Within r²SCAN on HSE06 geometries, the Al_Si–N_Si complex in diamond cubic Si in No. 227 (charge -1, spin 1/2, about Cs symmetry, nucleus: Si with 4 Si at 2.36 Å, 5.87 Å from the atom with the most spin) (remark: the isotropic part lacks core polarization) is found to have an isotropic ²⁹Si hyperfine coupling a of -19.0 MHz and an axial ²⁹Si hyperfine coupling b (A∥ = a + 2b) of -1.88 MHz.